r2SCAN + spin-orbit coupling predicts that Ti$_{2}$Pt$_{2}$InBi (I-42d) (remark: The undoped crystal's own electrons and holes change the coefficient by 10 μV/K or more up to 10¹⁸ per cm³ at 600 K and up to 10¹⁹ at 900 K, and the second set's often at heavier doping and lower temperature too. Those values hang on the gap, and on giving electrons and holes the same relaxation time) has a undoped carriers of each sign (600 K) of 2.6e+17 per cm³ and a undoped carriers of each sign (900 K) of 7.4e+18 per cm³.

r2SCAN + spin-orbit coupling predicts that chalcopyrite CdSnSb$_{2}$ (remark: The undoped crystal's own electrons and holes change the coefficient by 10 μV/K or more up to 10¹⁹ per cm³ at 300 K, up to 10¹⁹ at 600 K and up to 10²⁰ at 900 K, and the second set's often at heavier doping and lower temperature too. Those values, of which some even have their sign reversed, hang on the gap, and on giving electrons and holes the same relaxation time. r2SCAN usually makes a gap too narrow) has a undoped carriers of each sign (300 K) of 5.7e+17 per cm³, a undoped carriers of each sign (600 K) of 2.8e+18 per cm³ and a undoped carriers of each sign (900 K) of 1e+19 per cm³.

HSE06 + spin-orbit coupling predicts that TeSe$_{2}$ (P2$_{1}$) has a undoped carriers of each sign (600 K) of 3.3e+14 per cm³ and a undoped carriers of each sign (900 K) of 4.5e+16 per cm³.

r2SCAN + spin-orbit coupling predicts that SrAuScTe$_{3}$ (P2$_{1}$/m) (remark: The undoped crystal's own electrons and holes change the coefficient by 10 μV/K or more up to 10¹⁹ per cm³ at 600 K and up to 10¹⁹ at 900 K, and the second set's often at heavier doping and lower temperature too. Those values hang on the gap, and on giving electrons and holes the same relaxation time. r2SCAN usually makes a gap too narrow. HSE06 gives these bands a gap of 0.57 eV) has a undoped carriers of each sign (300 K) of 9.2e+16 per cm³, a undoped carriers of each sign (600 K) of 2.7e+18 per cm³ and a undoped carriers of each sign (900 K) of 1.2e+19 per cm³.

r2SCAN + spin-orbit coupling gives ordered Sr$_{0.5}$Ca$_{1.5}$Si (Pmc2$_{1}$) (remark: The undoped crystal's own electrons and holes change the coefficient by 10 μV/K or more up to 10¹⁸ per cm³ at 600 K and up to 10¹⁹ at 900 K, and the second set's often at heavier doping and lower temperature too. Those values, of which some even have their sign reversed, hang on the gap, and on giving electrons and holes the same relaxation time. r2SCAN usually makes a gap too narrow. HSE06 gives these bands a gap of 0.81 eV) a undoped carriers of each sign (600 K) of 1e+17 per cm³ and a undoped carriers of each sign (900 K) of 2e+18 per cm³.

r2SCAN + spin-orbit coupling gives strontium trisulfide (Aea2) a undoped carriers of each sign (900 K) of 5.2e+16 per cm³.

r2SCAN + spin-orbit coupling gives LaY3S6 (P21/m) a undoped carriers of each sign (900 K) of 1.3e+16 per cm³.

r2SCAN + spin-orbit coupling predicts that CdAl4P4Se (R3m) has a undoped carriers of each sign (900 K) of 1.5e+15 per cm³.

HSE06 + spin-orbit coupling predicts that Sr$_{3}$SnSe$_{4}$ (Pmm2) has a undoped carriers of each sign (600 K) of 1.8e+15 per cm³ and a undoped carriers of each sign (900 K) of 7.7e+16 per cm³.

HSE06 + spin-orbit coupling predicts that tetragonal Ru$_{2}$Ge$_{3}$ has a undoped carriers of each sign (600 K) of 4.8e+16 per cm³ and a undoped carriers of each sign (900 K) of 1.1e+18 per cm³.

HSE06 + spin-orbit coupling gives MgTa2S4 (Imm2) a undoped carriers of each sign (300 K) of 1.4e+15 per cm³, a undoped carriers of each sign (600 K) of 4.9e+17 per cm³ and a undoped carriers of each sign (900 K) of 4.8e+18 per cm³.

r2SCAN + spin-orbit coupling predicts that Tl$_{3}$SbS$_{4}$ (P-1) has a undoped carriers of each sign (900 K) of 1.4e+16 per cm³.